According to r2SCAN+rVV10, a surface O atom (bonded to 2 Ru, and to Si of the adsorbate; 0.6 Å above the adsorbate-free surface's top heavy atom) beside reacted Si(nPr)Cl3 (split into C3H7ClSi (on O and Ru) and 2 × Cl (on Ru)) on (2×2)-O/Ru(0001) (0.25 ML, hcp hollow) (coverage 0.99 per nm²) (remark: other products may be lower) has a shortest bond length O-Ru of 2.13 Å, a longest bond length O-Ru of 2.29 Å and a bond length O-Si (to the adsorbate) of 1.67 Å.